Calculated properties

- ZrSi2 [Cmcm], randomly distributed substitutional Si on Zr sites, 2.9 defects per 100 lattice sites, i.e. 9% of the Zr sublattice, static lattice, directionally averaged: PBEsol + Kubo-Greenwood (remark: not checked against measurements; many defects may have changed form on relaxing) electrical resistivity in the T → 0 limit 99.9 uOhm cm, residual resistivity per unit defect concentration 34 μΩ cm per % of sites
- BeTe [F-43m], coherent twin boundary on (111), a rotation twin, repeated every 36 Å: HSE06 on r2SCAN geometries (remark: not checked against measurements; a shift away from the gap comes only from the repetition) theoretical narrowing of the energy gap Eg -0.039 eV, valence band maximum relative to that of the perfect crystal 0.010 eV, ΔEc relative to the perfect crystal (positive = higher in energy) 0.049 eV
- nitrogen at the coherent Ir(111)//Ru(0001) interphase boundary, areal solute density 1/0.77 nm⁻², commensurate 1:1 surface cells, θ = 0°, ε(Ru) = 0.5%, 0.5%: RPBE (remark: the same calculation in r2SCAN missed its lab check; an idealized interface, with no sites tried inside the Ru; the conductor would break within itself first) Rice-Wang change in cleavage work per impurity atom (negative when embrittling), impurity left on the Ir side of the cleaved interface -2.34 eV
- dimerized Si0.5Ge0.5(100)-(2×1) with all dimer atoms singly capped by hydrogen, etch step (*Si)2Ge(OH)2 + H2O(g) + H2O(g) → (*Si)Ge(OH)3 + *SiH + H2O(g) (H2O breaking the Ge-Si back bond, with a second H2O as the proton's relay; once the site has reacted with 1 H2O), Ge site with initial bond lengths Ge-O 1.79, 1.81 Å and Ge-Si 2.40, 2.41 Å, breaking the 2.40 Å bond, 1.22 nm² cell: HSE06-D3(BJ)//r2SCAN+rVV10 (remark: its k-points omit Γ, so the gap may be too wide; one random arrangement of the alloy) lowest unoccupied energy level of the slab relative to vacuum after the reaction step and removal of any gaseous product -3.03 eV
- gas-phase reaction Rh(EtCp)(cod) → Rh(cyclo[C(CH2)CHCHCHCH])(cod) + CH3, cod: 1,5-cyclooctadiene: a collision-limit estimate on ωB97M-V//PBE0-D3(BJ) with Lindemann falloff (remark: not checked against measurements) lg(k_upper / s⁻¹) at 300 °C, 100 Pa of N2 -11.3
- oxygen interstitial defect in a-In-Ga-O, In/Ga = 2/1, peroxide configuration when the defect charge is 0, one O coordinated by two Ga (1.96, 2.23 Å), the other by Ga (1.96 Å) and In (2.28 Å): HSE (remark: a learned potential made the glass; not checked against measurements, and a related check on crystals missed; a single hole may be bound too weakly; one site in one model) (0/-) charge transition level below the CBM 0.47 eV, (-/2-) charge transition level below the CBM 1.00 eV, (0/-) charge transition level above the VBM 1.96 eV, (-/2-) charge transition level above the VBM 1.44 eV
- Os [P6_3/mmc], self-supporting film (orientation (11-20), thickness 1.78 nm), thickness of 13 atomic planes: r²SCAN (remark: not checked against measurements; the relaxation wasn't fully converged; magnetic here, unlike the bulk, perhaps spuriously) formation energy per atom relative to the parent bulk crystal at 0 K 0.430 eV per atom, surface excess energy based on nominal area at 0 K 4.37 J m-2
- second intermediate in the aqueous cleavage of the Si-C bond of Si(OH)F2-CH2SiH3 (a cluster model of SiC or SiCO) by HF2⁻, 3 further explicit waters, etchant at 1 mol/L, associative path; at this point: adduct: B3LYP-D4/C-PCM Si–C distance to the leaving group 1.857 angstrom
- amorphous In-Ga-Zn oxide (In:Ga:Zn = 5:1:3), In atom (bonded to 6 O; 3.46 Å from the defect) at an O vacancy (charge 0; the missing O was bonded to 3 In and 1 Ga; nearest metals In at 2.0 Å, In at 2.1 Å, In at 2.3 Å, Ga at 2.6 Å and In at 3.5 Å): r²SCAN (remark: not checked against measurements; a learned potential made the glass; it may ionize in a larger cell; with the core hole its sign may differ) In 1s BE shift (initial state only) vs. mean In BE of the defect-free film -0.05 eV, initial-state chemical shift of the In 1s XPS binding energy from the same atom's defect-free value -0.12 eV
- amorphous mixed oxide of indium, gallium and zinc in the atomic proportions 2:1:2, O atom (bonded to 2 In and 1 Zn; 3.86 Å from the defect) at interstitial H (charge -1; as a hydroxyl; nearest metals Zn at 2.3 Å, Ga at 2.5 Å, Ga at 2.5 Å, Zn at 2.6 Å and Zn at 2.8 Å): LAK on r2SCAN geometries (remark: such values missed their lab check; a learned potential made the glass; metals trap two of the electrons, and in HSE06 such forms are almost never as stable as charge +1) oxygen-17 quadrupolar coupling C_Q 4.46 MHz
- elementary step acac* + NH3* -> Hacac* + NH2* on the Rh(211) surface, Hacac: acetylacetone (enol), acac: acetylacetonate: rev-vdW-DF2 (remark: this method missed its lab check; a lower minimum lies just before the saddle) E_act vs. separately adsorbed reactants 0.98 eV
- Re on Zr's site in free-standing monolayer ZrNCl (β): dielectric-dependent range-separated hybrid r2SCAN (remark: a further charge may be stable; a charge is only barely stable) most stable charge state for EF at midgap 1 e, most positive thermodynamically stable charge 2 e, most negative thermodynamically stable charge -2 e
- bare W(110) slab, full inhibitor layer of 1-hexene (bound by BuCHCH2 → C6H11* + ½ H2), inhibitor coverage 3.4 nm⁻² (molecules), 1.48 nm² cell: rev-vdW-DF2//r2SCAN+rVV10 (remark: r2SCAN+rVV10 missed its lab check on layers' densities and losses) mean reaction energy, ΔE_rxn, per molecule -1.52 eV, reaction energy of putting back the most weakly held molecule -0.42 eV
- amorphous Ga-Zn oxide (Ga:Zn = 1:2), O atom (neighbours Ga at 1.83 Å (which has 3 O), Zn at 1.95 Å (4 O), Zn at 2.01 Å (4 O); 3.25 Å from the defect) at an O vacancy (charge +1; the missing O was bonded to 1 Ga and 3 Zn; nearest metals Ga at 1.7 Å, Zn at 1.8 Å, Zn at 2.6 Å, Zn at 2.6 Å and Zn at 3.5 Å): LAK on r2SCAN geometries (remark: not checked against measurements; a learned potential made the glass; this form is never the stable one in HSE06) A_iso(¹⁷O) -47.6 MHz, ¹⁷O HFC tensor principal value of least magnitude -35.3 MHz, intermediate-magnitude ¹⁷O A-tensor principal component -35.8 MHz, largest-magnitude principal value of the ¹⁷O hyperfine tensor -71.6 MHz
- SiO2/Si(001) interface, mean line of the regular O atoms inside the amorphous SiO2 in a stack: PBEsol ΔSCF on HSE06 geometries (remark: one small model of the interface) O 1s BE (vs. Si VBM, calibrated to one measured peak) 532.79 eV
- BCl2(AsH3) + Cl⁺ + 2e⁻ channel in the electron ionization of gas-phase BCl3(AsH3): ωB97M-V//ωB97X-D3(BJ) (remark: not checked against measurements) thermodynamic energy threshold E_thr at 0 K 17.69 eV
- ZnInGaO4 [R3m], Er dopant on an In site: DD-RSH-CAM (remark: not converged with the cell's size; the carriers may be the host's own; a charge may not be stable) free-to-bound emission linewidth at 300 K (electron capture in charge state +1) 0.68 eV
- twofold-coordinated N with a dangling bond (bonded to two Si) near Si3N4/Al0.25Ga0.75N interfaces on polar Al0.25Ga0.75N faces, 3.3 Å into the amorphous Si3N4 from interface 1, the metal face, (0001), of Al0.25Ga0.75N against Si3N4, total charge 0, reaction: N-H + H′2 → N-H′ + HH′: RPBE (remark: one path at one site in one model; not checked against measurements) forward activation energy 1.62 eV, energy of the transition state relative to the final state 1.61 eV, ΔE = E_final − E_initial 0.00 eV
- CH3CCH3 on the Si/Ti-terminated C54 TiSi2(131) surface (a < b < c setting): rev-vdW-DF2 (remark: this method missed its lab check) ΔEf [CH4(g)/H2(g) reference] 1.60 eV
- CH2CH* → CH2* + CH* on Cu(111): r2SCAN+rVV10//rev-vdW-DF2 (remark: not checked against measurements) ΔE_rxn (species adsorbed separately) 1.35 eV
- polar orthorhombic (Pca21) HfO2 with Ca on 3.12% of the cation sites and compensating vacancies on 1.56% of the O sites, (111) film, +3% biaxial strain, Hf31CaO63 SQS cell, single domain, axis 1 = long axis, axis 3 ∥ P (fluorite reference): DFT-LDA (remark: not checked against measurements; functionals disagree widely) piezoelectric stress constant e33 -1.10 C/m²
- pseudomorphic Ir/Pd(100): r2SCAN+rVV10 biaxial coherency strain relative to the film's own unstrained face-centered cubic (100) plane (positive in tension) 1.5 %
- Ti(NH3)Br3* fragmentation step giving TiBr3* + NH3* on a TiN(100) slab with an N/Ti mixed termination: harmonic transition-state theory on rev-vdW-DF2 (remark: this method missed its lab check on barriers; a lower minimum than the products' lies just after the saddle) base-10 logarithm of the per-site reverse rate constant in s⁻¹ at 300 °C and unit coverages 7.8
- m-HfO2(001) on a-SiO2, Hf atom (bonded to 7 O at 1.93 to 2.63 Å and 1 H at 1.96 Å; bonded to the added H; 1.3 Å into the monoclinic HfO2 from the interface) at interstitial H (charge -1; 1.2 Å into the monoclinic HfO2 from the interface) in a stack: HSE06 ΔSCF (remark: atoms' shifts narrowly missed their lab check; one small model of the interface; the frozen core made Hf's shifts 21% too large in test molecules) Hf 4f BE shift vs. the same atom without the defect -0.52 eV
- diamond-cubic Ge, S substitutional, net magnetization 0 μB (q = +2), 1 μB (q = +1): DD-r2SCAN total mass-weighted distortion ΔQ (+2/+1) 0.71 amu^½ Å, maximum atomic displacement between charge states +2 and +1 0.02 angstrom
- the aqueous equilibrium [Hg(H2O)6]²⁺ + C2H2N3⁻ ⇌ [Hg(C2H3N3)(OH)(H2O)]⁺ + 4 H2O, ligand, in any protonation state: 1,2,4-triazole: ωB97M-V/SMD//B3LYP-D4 with no outer waters (remark: this method missed its lab check; the method's mean absolute error on like measurements is 8.1 log units) base-10 logarithm of the binding constant K at 25 °C 21.8, standard reaction free energy ΔG° at 25 °C -124.5 kJ/mol
- elementary step AlH3Cl* + * → AlH3* + Cl* on Ru(0001): RPBE//rev-vdW-DF2 (remark: this method puts whole depositions too far uphill) ΔE_rxn (species adsorbed separately) 0.65 eV
- isolated hydrogen adatom on an unsupported 2H-MoTe2 monolayer: HSE (remark: the same atoms are lower as another defect; not checked against measurements) neutral-state formation energy with gaseous H2 as the reference phase 1.62 eV
- α-quartz SiO2 [P3_221], N interstitial: DD-RSH-CAM shortest N–O bond length, q = +3 1.04 angstrom, shortest N–O bond length, q = +2 1.10 angstrom, shortest N–O bond length, q = +1 1.16 angstrom, shortest N–O bond length, q = 0 1.29 angstrom, shortest N–O bond length, q = -1 1.41 angstrom, shortest N–Si bond length, q = -3 1.65 angstrom
- the product complex of the gas-phase protolysis Rh(cod)Cp + HI → Rh(cod)I + CpH, singlet; cod: 1,5-cyclooctadiene: ωB97X-D3(BJ) entropy minus the summed entropies of the isolated reactants, all at 1 bar and 298 K -162.1 J/(mol K), overall charge on the first reactant's atoms by Hirshfeld (stockholder) partitioning 0.30 e
- Si–Si bond scission by HF2⁻ in water for the silicon model cluster Si(SiH3)2(OH)–SiH3, 1 further explicit water, etchant at 1 mol/L, associative path: r2SCAN-D4/SMD//B3LYP-D4 (remark: this method missed its lab check; in ωB97M-V/SMD it lies below a neighboring minimum, so is no barrier from that side; with so few waters the separated reactants lie too high, so the etchant seems too reactive) ΔG(TS3, H transfer) vs. separated reactants at 25 °C 53.9 kJ/mol
- gas-phase ligand exchange between TaF5 and SiCl4 to form TaClF4 and SiCl3F: r2SCAN-D4//ωB97X-D3(BJ) (remark: not checked against measurements) ΔH‡ (298 K, singlet path, vs. separated reactants) 51.9 kJ/mol